DFT results

According to MVS, the (11-20) trigonal Y3Sb2S surface (P-3m1) (12.5 Å film) has a work function Φ of 3.49 eV. At the vdW-DF level, a thin film exposing the (10-10) face of Zr8NO2 (about 12 Å thick (on the ordered crystal's own axes)) shows a work function Φ of 2.62 eV. At the r2SCAN level, a (110) film of Ru2CoCuAl4 (about 8 Å thick) (remark: doubtful) shows a work function Φ of 4.80 eV. At the LDA level, the (110) cubic NiBi2 surface (Pa-3) (9.2 Å film) shows a work function Φ of 4.17 eV. At the HISS level, a thin film exposing the (110) face of Y3Au2Zn (about 13 Å thick, with Ag for the outermost Au) shows a work function Φ of 3.52 eV. According to PBEsol, a thin film exposing the (100) face of RhCo2Pt (about 7 Å thick, with Al for the outermost Co) has a work function Φ of 4.98 eV. According to HSE06, the (11-20) rhombohedral dizirconium carbide surface (R-3m) (8.3 Å film) has a work function Φ of 3.00 eV. At the r²SCAN+rVV10 level, the (110) tetragonal Sc2IrAl surface (P4/mmm) (9.3 Å film) shows a work function Φ of 4.09 eV. At the PBEsol level, the (11-20) surface of LaHg2 (P6/mmm) (5.0 Å film) shows a work function Φ of 3.76 eV. According to optPBE-vdW, the (10-10) hexagonal Au2Cu3In surface (P-62m) (12.7 Å film) has a work function Φ of 4.99 eV. At the r²SCAN+rVV10 level, the (010) orthorhombic Ti4Fe2As3 surface (Amm2) (11.1 Å film) (remark: doubtful) shows a work function Φ of 3.91 eV. At the HSE06 level, the (110) tetragonal ordered Hf0.5Ti0.5Ag surface (P4mm) (4.7 Å film) shows a work function Φ of 4.00 eV. At the r2SCAN level, the (001) tetragonal CsF2 surface (I4/mmm) (17.8 Å film) shows a work function Φ of 7.17 eV. At the PBEsol level, a (100) film of Rh3Pt7 (about 14 Å thick ({110} on the underlying cubic axes), with Pd for the outermost Pt) shows a work function Φ of 4.76 eV. At the rMS-RPBEl level, the (010) monoclinic SrAuSbSe3 surface (P21/m) (4.0 Å film) shows a work function Φ of 4.66 eV. According to HSE12s+SOC, the (11-20) trigonal LaYCu2Si2 surface (P-3m1) (8.3 Å film) (remark: doubtful: the cells may differ in a second way, such as a distortion that only some of them made, so their differences needn't come from the stated change) has a work function Φ of 3.47 eV.